Simulation summary

## reconstructed amorphous Si3N4 with NH2 and NH, plus 6.9 HF per nm², recoil ejection of SiF2 from the surface, surface-normal impulse toward the vacuum on all of SiF2, linked to the slab by 2 Si–N bonds, its Si located 3.41 Å below the uppermost atom, 1.16 nm² cell at 0 K
RPBE on r²SCAN geometries results
remark: not checked against measurements; a learned potential made the glass
E_removal (neutral SiF2 to infinite separation, unrelaxed): 7.20 eV

## Si(100)-(2×1):H surface (initially one H per dimer atom) with HF added at a coverage of 2.5 nm⁻², recoil ejection of F from the surface, 1.18 nm² slab at 0 K, outermost F launched along the outward normal, 1 bond to substrate Si
RPBE on r²SCAN geometries results
remark: the same calculation in r2SCAN missed its lab check on differences between elements' cohesive energies
energy to remove a neutral F atom to infinity without relaxation: 6.30 eV

## amorphous Si2N2O with 1.7 NH2, 3.4 OH and 3.4 NH per 100 Å², recoil ejection of Si(NH2) from the surface, collective outward-normal kick to Si(NH2), 2 Si-O and 1 Si-N surface bonds, Si 2.33 Å below the highest atom, 1.18 nm² cell, 0 K
HSE06 on r²SCAN geometries results
remark: not checked against measurements; a learned potential made the glass
E_removal (neutral Si(NH2) to infinite separation, unrelaxed): 14.51 eV

## initially bare amorphous HfO2, then modified (O replaced by 2 Br: 0.8 per nm²), recoil ejection of Hf from the surface, kick along the outward normal to the Hf atom, which has 5 Hf-O and 1 Hf-Br bonds to the surface and lies 1.65 Å below the highest atom, 1.19 nm² cell at 0 K
RPBE on r²SCAN geometries results
remark: not checked against measurements; a learned potential made the glass
energy to remove a neutral Hf atom to infinity without relaxation: 21.44 eV

## bare m-WO3(001) surface, recoil ejection of O from the surface, 1.08 nm² slab at 0 K, outermost O launched along the outward normal, 1 bond to substrate W
r²SCAN+rVV10 on r²SCAN geometries results
remark: not checked against measurements
energy to remove a neutral O atom to infinity without relaxation: 7.89 eV

## initially adsorbate-free Cu(111) slab with S added at an areal density of 13.7 nm⁻², recoil ejection of S from the surface, S recoil perpendicular to and away from the surface, outermost site, 4 S–Cu surface bonds, cell area 0.66 nm², 0 K
RPBE on r²SCAN geometries results
remark: the same calculation in r2SCAN missed its lab check on differences between elements' cohesive energies
energy to remove a neutral S atom to infinity without relaxation: 5.82 eV

## rearranged amorphous Al2O3 with OH, recoil ejection of H from the surface, 1.11 nm² slab at 0 K, outermost H launched along the outward normal, 1 bond to substrate O
PBEsol on r²SCAN geometries results
remark: not checked against measurements; a learned potential made the glass
energy to remove a neutral H atom to infinity without relaxation: 5.68 eV

## bare monoclinic ZrO2(-111), recoil ejection of O from the surface, kick 25° from the outward normal at a random open azimuth to the O atom, which has 2 O-Zr bonds to the surface and is outermost, 1.33 nm² cell at 0 K
r²SCAN+rVV10 on r²SCAN geometries results
remark: not checked against measurements
energy to remove a neutral O atom to infinity without relaxation: 9.51 eV